With r2SCAN+rVV10, we obtain for triclinic Ti3S4F in P1, triclinic a maximum local magnetic moment of 0.65 Bohr magnetons, a spontaneous magnetization of 0.01 T and a magnitude of the spin polarisation of the Fermi-level density of states of 8 %.
With DFT-r2SCAN, we obtain for the (100) surface of Sc4O5 in I4/m a vacuum work function of 2.8 eV.